First-principles data

When one Mo atom on free-standing monolayer 1T-HfSe2 with one Se vacancy in the upper face is calculated with HSE06+rVV10 on r2SCAN+rVV10 geometries (remark: the same calculation in r2SCAN+rVV10 missed its lab check), the binding energy (at its deepest site, against the free atom, positive if bound) is 3.34 eV, the energy relative to the free atom (at the transition state for passing through) is -1.44 eV, the energy relative to an adatom on the pristine sheet (at its deepest site) is -0.60 eV and the energy relative to an adatom on the pristine sheet (at the transition state for passing through) is 1.31 eV.
When single Ir atom on freestanding 1H-WSe2 monolayer with two adjacent Se vacancies in the top Se layer (deposited from above, final relaxed position) is calculated with r2SCAN+rVV10, the Bader charge of Ir is -0.63 e, the Hirshfeld moment of Ir is 0.47 μB, the net spin moment is 1 μB, the shortest Ir-W distance is 2.38 Å and the shortest Ir-Se distance is 2.58 Å.
When interstitial Ar in bixbyite In2O3 (Ia-3) is calculated with HSE06 hybrid DFT (remark: this charge state isn't settled), the distance from the Ar atom to its nearest neighbour, O (charge +3) is 2.44 Å, the distance from the Ar atom to its nearest neighbour, O (charge +1) is 2.48 Å and the distance from the Ar atom to its nearest neighbour, O (charge 0) is 2.51 Å.
We ran ωB97M-V/SMD//B3LYP-D4 on the aqueous cleavage of the Ge-Ge bond of GeHF2-GeH3 (a cluster model of germanium) by F⁻ (3 further explicit waters, etchant at 1 mol/L, associative path) (remark: this method missed its lab check; the change with temperature is unreliable; B3LYP-D4 and ωB97M-V disagree, so the saddle may be misplaced; ωB97M-V's barriers for Ge and SiGe are far above those from measured etch rates) and found that its Gibbs energy barrier at 80 °C (largest rise from the reactants or any minimum reached first) is 136.1 kJ/mol and its log10 of the Eyring rate per bond in s⁻¹ (80 °C, 1 mol/L of etchant) is -7.3.
When niobium incorporated on the gallium sublattice (NbGa) in monoclinic gallium(III) oxide (Ga(oct) site, q = +2, N_def = 1×10²⁶ m⁻³, 300 K, relaxation-time approx., no scattering by free electrons or holes) is calculated with PBEsol (partly with r2SCAN force constants) + T-matrix and Boltzmann transport (remark: the same calculation in r2SCAN missed its lab check on dopants that give free carriers; the defect's scattering is probably a little low), the phonon frequency (below which 50% of the heat is carried) is 2.0 THz and the phonon mean free path (below which 50% of the heat is carried) is 74 nm.
When Lu-doped wurtzite AlN with Lu on 8.33% of cation sites ((0001) layer biaxially strained by -1%, one Al44Lu4N48 quasirandom cell, no configurational averaging) is calculated with DFT-LDA (remark: not checked against measurements), the longitudinal sound speed along c at open circuit is 9.39 km/s.
We ran r2SCAN+rVV10 on one W adatom on O/TiN(111) (θ_O = 1 ML, O on the sites of the next N layer) (remark: this method missed its lab check on metal adatoms; an idealized termination) and found that its adsorption energy from the free atom (negative if bound) is -3.871 eV.
We ran r2SCAN+rVV10 on isolated Sc atom on suspended pristine bilayer SiO2 (hexagonal) (remark: not checked against measurements; assumes that the spin changes freely) and found that its barrier to pass through the sheet from where it lands is 1.14 eV.
When an O atom (bonded to 1 In and 3 Zn at 1.91 to 2.28 Å) in amorphous oxide with a metal composition of In:Ga:Zn = 3:1:2 (pristine, quenched model 2) is calculated with HSE06 on r2SCAN geometries (remark: such values missed their lab check; a learned potential made the glass; the sign means little, as η is near 1), the quadrupole coupling C_Q of ¹⁷O is -2.33 MHz.
When oxygen vacancy in amorphous In–Zn–O (In:Zn = 5:1) (Fermi level at the conduction band edge, relative to ½O2) is calculated with r2SCAN meta-GGA (remark: a learned potential made the glass; not checked against measurements; some of its traps are shallow in r2SCAN, and may ionise in a larger cell), the standard deviation over sites of the formation energy (charge 0) is 0.49 eV.
When iridium deposition via IrH(PF3)4(g) + 2 O2(g) → Ir(s) + 4 POF3(g) + 1/2 H2(g) is calculated with r2SCAN+rVV10//rev-vdW-DF2 (remark: this method missed its lab check, putting depositions too far uphill), the electronic reaction energy is -9.47 eV, the reaction free energy with each gas at 1 bar (200 °C) is -10.30 eV, the reaction free energy with each gas at 1 bar (300 °C) is -10.46 eV and the reaction free energy with each gas at 1 bar (400 °C) is -10.61 eV.
When a C atom (in a molecule with no bond to the surface; bonded to N and 2 C; C-N 1.37 Å, C-C 1.40 to 1.41 Å) of intact adsorbed benzotriazole on a-SiO2 functionalized with OH at 4.1 groups/nm² (θ = 0.69 nm⁻²) is calculated with PBEsol ΔSCF on r2SCAN+rVV10 geometries (remark: its lab check passed, but had no case like this; one small patch, and a learned potential made the glass; the surface is metastable, as it has a lower form), the core-level C 1s binding energy (from the vacuum level of the adsorbate-free surface, calibrated to one measured line) is 291.19 eV.
We ran RPBE//rev-vdW-DF2 on the N(CH3)2 overlayer on tetragonal MoSi2(110) (mixed Mo/Si termination) (surface cell area 1.25 nm²) (remark: not checked against measurements) and found that its mean formation energy per adsorbate (0.8 per nm², against CH4(g), NH3(g) and H2(g)) is 2.19 eV, its mean formation energy per adsorbate (1.6 per nm², against CH4(g), NH3(g) and H2(g)) is 2.35 eV, its mean formation energy per adsorbate (2.4 per nm², against CH4(g), NH3(g) and H2(g)) is 2.33 eV, its mean formation energy per adsorbate (3.2 per nm², against CH4(g), NH3(g) and H2(g)) is 2.35 eV, its mean formation energy per adsorbate (4.0 per nm², against CH4(g), NH3(g) and H2(g)) is 2.60 eV and its mean formation energy per adsorbate (4.8 per nm², against CH4(g), NH3(g) and H2(g)) is 2.79 eV.
We ran DD-r2SCAN on Ge on N's site in wurtzite AlN (P63mc) (in its lowest form at each charge) (remark: not checked against measurements) and found that its relaxation volume (charge -1, Fermi level at the valence band top) is 19.9 Å³, its relaxation volume (charge -1, Fermi level at the conduction band bottom) is 12.9 Å³, its slope of the formation energy with tensile biaxial strain in the (001) plane (charge -1, Fermi level at the valence band top) is -535 meV/% and its slope of the formation energy with tensile strain under uniaxial stress along [100] (charge -1, Fermi level at the valence band top) is -191 meV/%.
When gaseous ReCl (name: rhenium monochloride) is calculated with B2GP-PLYP-D3(BJ)//ωB97X-D3(BJ) (remark: a ground state's spin is unsure), the electronic energy of the septet relative to the quintet is 0.05 eV.
When dissociative electron attachment to gas-phase GeF4(py) yielding F⁻ and GeF3(py) (py: pyridine) is calculated with B2GP-PLYP-D3(BJ)//ωB97X-D3(BJ) (remark: not checked against measurements), the thermochemical threshold energy at 0 K is 2.06 eV.
We ran r2SCAN meta-GGA on lanthanum incorporated on the titanium sublattice (LaTi) in anatase titania and found that its Bader charge of the La atom (defect charge +3) is 2.21 e and its Bader charge of the La atom (defect charge -1) is 2.13 e.
We ran r2SCAN with HSE06 band edges on phosphorus incorporated on the zirconium sublattice (PZr) in zirconium dioxide (ZrO2) (Pca21, no. 29) (remark: the host's gap may be too narrow; this method missed its lab check) and found that its transition level above valence band (+1/-1) is 3.36 eV and its transition level below conduction band (+1/-1) is 2.14 eV.
When the aqueous cleavage of the Si-P bond of SiH2(OH)-PH2 (a cluster model of phosphorus-doped silicon) by HF2⁻ (microsolvated by 3 extra waters, 1 mol/L etchant, associative route) is calculated with ωB97M-V/SMD//B3LYP-D4 (remark: this method missed its lab check), the electronic energy of the reactant complex relative to the separated reactants is -33.2 kJ/mol, the electronic energy of the intermediate relative to the separated reactants (adduct) is -26.5 kJ/mol, the electronic energy of the second transition state relative to the separated reactants (Si-P breaks and H transfer) is -12.5 kJ/mol and the electronic energy of the product complex relative to the separated reactants is -137.3 kJ/mol.
We ran r2SCAN + SOC + Boltzmann transport with a constant mean free path on LaMgAg (P-62m) (r2SCAN structure) (remark: the same calculation in r2SCAN missed its lab check) and found that its apparent carrier density from the size of the mean Hall coefficient at 295 K is 3.23 ×10²² cm⁻³ and its Hall mobility at 295 K per nm of mean free path is 1.14 cm²/(V s).
We ran ωB97X-D3(BJ) on an intermediate of the gas-phase addition MoOF4 + BCl3 → Mo(BCl2O)ClF4 (singlet, with both the old and the new bonds) and found that its B-Cl distance (bond that the reaction breaks) is 2.00 Å, its B-Cl Mayer bond order (bond that the reaction breaks) is 0.68, its Mo-Cl distance (bond that the reaction forms) is 2.50 Å, its Mo-Cl Mayer bond order (bond that the reaction forms) is 0.73, its B-O distance (bond that the reaction forms) is 1.51 Å and its B-O Mayer bond order (bond that the reaction forms) is 0.78.
We ran HSE06 hybrid DFT on an O vacancy in amorphous In-Ga-Zn oxide (In:Ga:Zn = 1:1:4) (156-atom sample no. 6) (remark: a learned potential made the glass; not checked against measurements; corrected for the glass's own relaxation) and found that its long-range migration barrier from the deepest site (charge +2) is 1.76 eV.
When substitutional Nb at the Ru site 1.3 Å below the Al-terminated RuAl(100) surface is calculated with rev-vdW-DF2, the height of Nb above the clean surface's top atoms is -1.47 Å, the displacement of Nb from the lattice site is 0.21 Å, the distance from Nb to the nearest Ru is 2.53 Å, the distance from Nb to the nearest Al is 2.70 Å, the Bader charge of Nb is 0.44 e and the largest displacement of a host atom is 0.30 Å.
When the reaction N-H* + Ru(EtCp)2 → N-Ru(EtCp)* + EtCpH (Ru(EtCp)2 = bis(ethylcyclopentadienyl)ruthenium) at a full inhibitor layer of methanesulfonic acid (bound by MeSO3H + NH2* → CH3SO3* + NH3; 3.4 per nm²), less one molecule per cell, on a-Si3N4 slab terminated by NH2 (4.3 nm⁻²) and NH (4.3 nm⁻²) (1.16 nm² supercell) is calculated with optB88-vdW//r2SCAN+rVV10 (remark: not checked against measurements; its edge-sharing tetrahedra may be unusually reactive; one patch of a glass that a learned potential made; the slab has a lower form), the reaction energy (from the separated reactants to the adsorbed products) is 0.79 eV.
When the reaction MoH2Cp2(g) → Mo(s) + 5 C2H2(g) + H2(g) is calculated with ωB97M(2) with measured sublimation enthalpies (remark: the same calculation in ωB97M-V missed its lab check), the reaction enthalpy at 298 K is 9.62 eV.
When the aluminum-nitrogen pair (AlSi–NSi) in diamond cubic silicon (charge 0, C3v symmetry, atom: the defect's N, with 3 Si and 1 Al as neighbours) is calculated with RPBE at r2SCAN's lattice, the single-atom (Einstein) wavenumber (stiffest axis, with all other atoms held, 64-site cell, one k-point) is 439 cm-1.
When CH2/(2×2)-O/Ru(0001) with a quarter monolayer of hcp-site O (non-dissociative adsorption, θ = 0.99 nm⁻²) is calculated with rev-vdW-DF2, the shortest bond from adsorbate C to surface Ru is 2.04 Å.
When oxygen vacancies in rutile stannic oxide (neutral charge state, isotropic average) is calculated with r2SCAN + T-matrix and Boltzmann transport (remark: this method missed its lab check; a lower structure may have been missed; this charge state may not be the stable one), the lattice thermal conductivity at 300 K (1e17 defects/cm³) is 47.1 W/(m K), the lattice thermal conductivity at 300 K (1e18 defects/cm³) is 46.6 W/(m K), the lattice thermal conductivity at 300 K (1e19 defects/cm³) is 42.6 W/(m K), the lattice thermal conductivity at 300 K (1e20 defects/cm³) is 28.4 W/(m K) and the lattice thermal conductivity at 300 K (1e21 defects/cm³) is 11.4 W/(m K).
When a free-standing 1.73 nm diameter [111] nanowire of Ta (Im-3m) (37 atoms per repeat) is calculated with r2SCAN meta-GGA, the share of the bulk's bonds lost in the ideal cut (bonds of up to 3.44 Å) is 16 % and the share of undercoordinated atoms in the ideal cut is 49 %.
We ran r2SCAN meta-GGA on an O atom (bonded to 2 In and 1 Ga; 2.44 Å from the defect) at an O vacancy holding two H (charge 0; as two H on metals; the missing O was bonded to 2 Ga and 1 Zn; nearest metals Ga at 1.7 Å, Zn at 2.0 Å, Ga at 2.0 Å, Ga at 3.1 Å and In at 3.4 Å) in amorphous oxide with a metal composition of In:Ga:Zn = 1:3:2 (remark: such values missed their lab check; a learned potential made the glass) and found that its quadrupole coupling C_Q of ¹⁷O is 4.59 MHz and its field-gradient asymmetry η is 0.67.
When the reaction Hf(OtBu)4 → Hf(OtBu)3* + OtBu* (with further changes of bonds; Hf(OtBu)4 = tetrakis(tert-butoxo)hafnium) on native copper oxide modeled as Cu2O(100) with 5.6 bridging OH nm⁻² (1.43 nm² supercell) is calculated with r2SCAN+rVV10 (remark: this method missed its lab check on barriers; crowded by its periodic images), the transition-state energy (relative to the separated reactants) is -0.79 eV.
When F on C's site in 4H-SiC (P63mc) (on the quasi-cubic site of C, net spin 0 μB at charge +1 and 1 μB at charge 0) is calculated with r2SCAN meta-GGA (remark: such energies were too low in their lab check), the vertical photoionization energy (electron release from charge 0) is 0.96 eV and the vertical emission energy if radiative (hole capture at charge 0) is 1.65 eV.